Calculated properties

## K7Li8Sb3 in P-3m1
r2SCAN meta-GGA results
E_f: -0.46 eV per atom

## ScNbN2 in P63/mmc
r2SCAN meta-GGA results
E_f: -1.88 eV per atom